crystal	symmetry	system	experiment	method	remark	result
GeO2	-	(001) film, about 7 Å thick	-	PBEsol	-	electron affinity 6.4 eV
PVZr(001) surface	#62	7.8 Å thick film	-	r2SCAN	doubtful: it includes the strain energy of another functional's geometry	γ$_{surf}$ 2.4 J/m2
theta-tantalum nitride	-	-	TaN (phase not stated): formation enthalpy = -58.2 kcal/mol (298 K)	PBE	doubtful: it includes the strain energy of another functional's geometry	enthalpy of formation -1.3 eV/atom
ordered Mg$_{0.5}$Zn$_{0.5}$O(010) surface	#26	16.8 Å thick film	-	r2SCAN	-	γ$_{surf}$ 1.4 J/m2